Nb$_4$WMo$_5$ (P4/mmm), neutral Nb on the W site, periodic cell with 40 atoms by DFT (r2SCAN) -> near-Fermi-level density of states (DOS, window half-width ≈ 0.4 eV) 0.599 states/eV per atom
Mg2ZnO3 (Cmmm), neutral O vacancy (site 2 of 4), 48-atom cell, from the pure elements by DFT (PBEsol) -> ΔE$_f$ 5.55 eV
Co$_3$Si(1 0 0) surface (I4/mmm), 5.3 Å slab by EV93 -> WF 4.22 eV
BaMgAgGe$_2$ (I-4m2), Ge-site In, substitution level 1/18 by GAM (remark: doubtful: it includes the strain energy of another functional's geometry) -> ΔE$_{sub}$ 0.27 eV
Cd3Hg2ZnTe6 (P1), neutral Te vacancy (site 1 of 6), 36-atom cell by hybrid DFT (HSE06) -> calculated largest spacing between adjacent energy levels near the Fermi level 1.460 eV, calculated energy gap between occupied and unoccupied states 1.460 eV
Mo$_6$S$_7$Br (P1), intermediate pair by BEEF-vdW (remark: doubtful: it includes the strain energy of another functional's geometry) -> energy of the pair relative to the two isolated defects 0.591 eV
BaFeRhP$_2$ (I-4m2) by hybrid DFT (HSE06) -> bulk elastic modulus 99 GPa
Ba$_2$LaRuS$_3$O$_3$ (Fmm2) by DFT (r2SCAN) -> max. atomic spin moment m$_s$ 1.602 μB